Computed values

homogeneous gas reaction in which MoH(O)2F and SiH4 swap ligands to yield MoH2(O)2 and SiH3F by ωB97X-D3(BJ) → length of the newly formed Mo–H bond in the first product 1.72 Å, Mayer bond index for the Mo-H bond formed in the first product 0.94, net atomic charge of Mo in the first product by Hirshfeld partitioning 0.86 e, newly formed Si–F bond distance in product 2 1.61 Å, BO_Mayer(Si–F) of the new bond in product 2 1.06, charge on the silicon centre in the second product by Hirshfeld partitioning 0.43 e